First-principles data

Ga<sub>4</sub>Al<sub>2</sub>As<sub>3</sub>P<sub>3</sub> (P3m1) by r²SCAN -> atomic volume 21.5 Å3/atom